Computed values

r2SCAN+U predicts that Fr2TlCeF6 [Fm-3m] has a distance to the next valence band of its spin of 2.73 eV and a distance to the valence top of the other spin of 2.69 eV.
DFT-r2SCAN gives FeIr6Ga [No. 123] an interband ε2 (3 eV) of 14 and an interband ε2 (5 eV) of 8.8.
DFT-r2SCAN gives La3NiGe3 [No. 12] a plasma frequency of 1.94 eV, a rms Fermi velocity of 2.65 ×10⁵ m/s, a resistivity times mean free path of 39.2 ×10⁻¹⁶ Ω m², a lowest plasma frequency of 1.81 eV, a highest plasma frequency of 2.07 eV and a resistivity times mean free path along best axis of 37.4 ×10⁻¹⁶ Ω m².
DFT-r2SCAN gives the 193Ir Mössbauer spectrum of Sc3Ir2Ag [No. 123] an isomer shift against Ir metal (Ir) of 1.33 mm/s.
DFT-r2SCAN predicts that LaNiRh4Sn2 [No. 166] has a calculated band gap of 0.00 eV.
DFT-r2SCAN gives ordered MgGa4.5Al0.5 [No. 123] a colour CIELAB (L*) of 96, a colour CIELAB (a*) of 0.00, a colour CIELAB (b*) of 0.00 and a colour CIELAB (C*) of 0.00.
r2SCAN+rVV10 predicts that BaAg3Bi2 [No. 12] has a volume of 27.2 Å³ per atom.
DFT-r2SCAN gives K2S2O6 [No. 150] an elastic constant (C11) of 26.0 GPa, an elastic constant (C12) of 10.4 GPa, an elastic constant (C13) of 8.7 GPa, an elastic constant (C33) of 27.9 GPa, an elastic constant (C44) of 13.2 GPa and an elastic constant (C14) of -0.6 GPa.
r2SCAN+rVV10 shifted to the HSE06 gap gives Pb4La2O7 [No. 2] an onset of direct absorption at 1 per μm of 3.27 eV, a calculated onset above band gap of 0.14 eV, an onset of direct absorption at 10 per μm of 3.56 eV, a direct absorption at 589 nm of 0.00 per μm and an efficiency of an ideal solar cell 0.5 μm thick by direct absorption of 2.3 %.
r2SCAN+rVV10 gives LaHfBi3 [No. 57] a formation energy of -0.66 eV per atom.
DFT-r2SCAN gives Pu5Pb4 [No. 193] a magnetisation of 1.30 T and a spin polarisation at Fermi level of 76 %.
DFT-r2SCAN predicts that Mn4CoPt15 [No. 123] has a states at the Fermi level per eV per atom of its element (Mn 3d) of 0.20, a states at the Fermi level per eV per atom of its element (Co 3d) of 0.62 and a states at the Fermi level per eV per atom of its element (Pt 5d) of 0.80.
DFT-r2SCAN gives Y2Ni15Zn2 [No. 166] a bulk modulus of 168 GPa.
r2SCAN+U predicts that BeMnPaO5 [C2/c] has a field gradient Vzz (Be) of 0.083 ×10²¹ V/m², a field gradient's asymmetry (Be) of 0.66, a quadrupole coupling size (Be) of 0.106 MHz, a highest NQR line (Be) of 0.056 MHz, a field gradient Vzz (Mn) of 8.25 ×10²¹ V/m² and a field gradient's asymmetry (Mn) of 0.17.
DFT-r2SCAN predicts that Sc3GaC [Pm-3m] has an interband ε2 (3 eV) of 16 and an interband ε2 (5 eV) of 11.
r2SCAN+rVV10 gives Ba2AgGa [R3m] a unscreened plasma energy of free electrons of 2.34 eV, a least unscreened plasma energy over polarisations of 2.04 eV, a lowest plasmon of 7.50 eV, a plasmonic quality −ε1/ε2 at 633 nm of 0.81, a sunlight absorbed by an opaque piece of 42 % and a daylight through a 10 nm film of 51 %.